DFT results

According to DFT (r2SCAN), TiV2W (F-43m) has a magnetic moment of 0.00 μB per atom. According to DFT-PBEsol, Be3CuNa2P3 (P63mc) has a formation energy of -0.34 eV per atom. According to DFT (r2SCAN), Zn4CsSbP2 (R-3m) has a density of 5.09 g/cm³, an energy above competing phases of 50 meV/atom, a cohesive energy of 2.30 eV/atom and a states at Fermi level of 0.075 per eV per atom. According to DFT (r2SCAN), MgK2Br4 (I4/mmm) has a density of 3.07 g/cm³, an energy above competing phases of 30 meV/atom and a cohesive energy of 3.10 eV/atom. According to hybrid DFT (HSE06), HgPbF3 (C2/m) has a volume of 18.1 Å³ per atom. At the DFT-PBE level, Mg9CuO10 (P-3m1) shows a volume of 10.0 Å³ per atom. According to DFT (r2SCAN), PbMo2O7 (Cmc21) has a formation energy of -1.87 eV per atom. According to hybrid DFT (HSE06), Al3AsP2 (Cmc21) has a theoretical band gap of 2.57 eV. At the r²SCAN+rVV10 level, Ba2HgSn (Fm-3m) shows a shear modulus of 20 GPa and a Young's modulus of 49 GPa. At the DFT (r2SCAN) level, Ag4Ca9Si5 (P4/mmm) shows a density of 3.09 g/cm³, an energy above competing phases of 164 meV/atom, a cohesive energy of 3.29 eV/atom and a states at Fermi level of 0.37 per eV per atom. According to DFT-PBE, Cr2SbPSe6 (Pmn21) has a formation energy of -0.33 eV per atom. According to DFT-PBE, V3OsB4 (Pmm2) has a theoretical band gap of 0.00 eV.